Simulation summary

Task: estimate the r²SCAN result for AlMgLi$_2$ in F$\bar{4}$3m.
Answer: resistivity ρ at 300 K 7.8 μΩ-cm

Q: What does r²SCAN give for LiNaC$_{12}$ in Immm?
A: The resistivity ρ at 300 K is 4.8 μΩ-cm.